{"formula": "K2NiF4-type Ca2SiO4", "sg": "I4/mmm", "case": "+1% biaxial strain in the (100) plane", "xc": "PET-OMat-S (machine-learned potential)", "remark": "without LO-TO splitting", "highest Γ-point phonon frequency [cm-1]": 720}